First-principles data

We ran r2SCAN+D3(BJ) on AgNCO (No. 11) (-4.5% [100] uniaxial strain, lateral dimensions fixed) and found that its lowest zone-center optical phonon frequency (negative if imaginary) is 27.95 1/cm.

We ran HSE06 on Gd3CsNa2S6 (No. 12) (remark: without LO-TO splitting) and found that its highest phonon wavenumber at q = 0 (without LO–TO splitting) is 280 1/cm.